Calculated properties

crystal & symmetry & case & functional & remark & result \\
\hline
Hf₃Ag₂La₂O₁₀ & I4/mmm & at the lattice parameters of La₂Ag₂Ti₃O₁₀ & PBE+U & - & computed smallest direct gap 2.887 eV \\
PtCo₃GeSi₃ & R3 & (0001) in-plane biaxial strain of -1.2% & DFT-PBE & - & density of states within about 0.2 eV of the Fermi energy 0.451 states/eV per atom; E(ε) − E(0) 3.349 meV per atom; mean biaxial stress (tension positive) -3.774 GPa \\
ZnAl2O4 spinel & Fd-3m & -2.4% biaxial strain in the (001) plane, other dimensions held & PET-OMAD-S+D3(BJ) (machine-learned potential) & - & E(ε) − E(0) 16.05 meV per atom; mean biaxial stress (tension positive) -12.13 GPa \\
Hf₃Ga₂C₄P & R3m & - & PET-MAD-S 1.6 (machine-learned potential) & - & lowest zone-center optical phonon frequency (negative if imaginary) -31.51 cm^-1 \\
ZnSiN₂ & P-6m2 & - & PBE+D3(BJ) & - & volume per atom 11.5 Å³ per atom \\
CuNiCo₁₀ & P3m1 & - & MACE-MPA-0 (machine-learned potential) & - & polycrystalline shear modulus in the Voigt-Reuss-Hill approximation 87.55 GPa; VRH Young's modulus 228.1 GPa; C11 324.6 GPa; C12 151.6 GPa; C13 103.4 GPa; C33 370.9 GPa \\
CaBaOS & Cmcm & - & DFT-r2SCAN & doubtful & directional harmonic mean hole mass ⟨1/m_h*⟩⁻¹ 0.926 m₀ \\
K₂SeBr₆ & Fm-3m & uniaxial strain ε = +1% along [111] & DFT-PBE & - & computed smallest direct gap 1.952 eV \\